Task: estimate the DFT-r2SCAN result for a nitrogen-for-oxygen substitution (NO) (site 2 of 2) in GeO2 (space group I-4) (1/24 substitution).
Answer: total spin moment per cell 1 Bohr magnetons and largest local magnetic moment (spin contribution) 0.697 Bohr magnetons

Task: estimate the DFT-PBEsol result for an arsenic-for-tellurium substitution (AsTe) (site 2 of 3) in Mg3Cd2ZnTe6 (space group P-4m2) (1/24 substitution) (remark: doubtful).
Answer: total spin moment per cell 0.290 Bohr magnetons and largest local magnetic moment (spin contribution) 0.081 Bohr magnetons

Task: estimate the HSE06+D3(BJ) result for a lanthanum-for-plutonium substitution (LaPu) in PuBr3 (space group Cmcm) (1/6 substitution).
Answer: total spin moment per cell 25 Bohr magnetons and largest local magnetic moment (spin contribution) 4.820 Bohr magnetons

Task: estimate the r²SCAN+rVV10 result for Si substituting for Sb in stibioclaudetite (SbAsO3) (space group P21/c) (1 in 8).
Answer: total spin moment per cell 1 Bohr magnetons and largest local magnetic moment (spin contribution) 0.142 Bohr magnetons